{"formula": "CsCl-type CoSi", "sg": "Pm-3m", "case": "-0.5% uniaxial strain along [001]", "xc": "DFT-r2SCAN", "lowest optical phonon frequency at Γ (imaginary shown as negative) [cm^-1]": 292.1}